Calculated properties

Q: What does PBEsol+DMFT give for NbW2Al5 in P4/mmm, #123?
A: The largest lasting moment of a d shell in the paramagnet is 0.160 μB, the largest instantaneous moment of a d shell is 1.694 μB and the mass enhancement of the quasiparticles is 1.037.

Q: What does PBEsol+DMFT give for SrCoAlO6 in P-31c (on the lattice of SrCoGaO6)?
A: The largest lasting moment of a d shell in the paramagnet is 1.511 μB and the largest instantaneous moment of a d shell is 2.188 μB.